We ran PBEsol on CdZn6S7 in R3m, rhombohedral (+3.6% [11-20]/[0001] shear strain) and found that its strain energy per atom is 2.122 meV/atom and its shearing stress (τ) is 0.945 GPa. When In2Al5P3As4 in R3m, rhombohedral (-4.5% [0001] uniaxial strain, lateral dimensions fixed) is calculated with MACE-MPA-0+D3(BJ) (machine-learned potential), the strain energy per atom is 22.39 meV/atom and the σ_uniaxial (tensile > 0) is -6.955 GPa. When BiSbSeTe2 in P2/m, monoclinic (uniaxial strain ∥ [010]: -1.5%) is calculated with r2SCAN+D3(BJ), the strain energy per atom is 1.447 meV/atom and the σ_uniaxial (tensile > 0) is -0.968 GPa. We ran r2SCAN+D3(BJ) on Mg2Al2S3Te2 in P-3m1 (-2.4% biaxial strain in the (0001) plane) and found that its strain energy per atom is 10.80 meV/atom and its average of the two in-plane principal stresses (tension taken as positive) is -3.147 GPa. When aluminum tetraoxycarbide (Al4CO4) in Cmc2_1, orthorhombic (under biaxial strain of +1% in the (001) plane) is calculated with PET-OMAD-S+D3(BJ) (machine-learned potential), the strain energy per atom is 1.721 meV/atom and the average of the two in-plane principal stresses (tension taken as positive) is 2.245 GPa. We ran PET-OMat-S (machine-learned potential) on CoInSi in P2_1/m, monoclinic (under biaxial strain of +3% in the (010) plane) and found that its strain energy per atom is 16.57 meV/atom and its average of the two in-plane principal stresses (tension taken as positive) is 5.161 GPa. When B2NP in I-42d, tetragonal (+2% [100] uniaxial strain, lateral dimensions fixed) is calculated with PBEsol, the strain energy per atom is 5.005 meV/atom and the σ_uniaxial (tensile > 0) is 9.638 GPa. We ran MACE-MPA-0 (machine-learned potential) on MgGa2HfO6 in R3, rhombohedral (uniaxial strain ∥ [11-20]: +1.2%) and found that its strain energy per atom is 0.981 meV/atom and its σ_uniaxial (tensile > 0) is 2.428 GPa.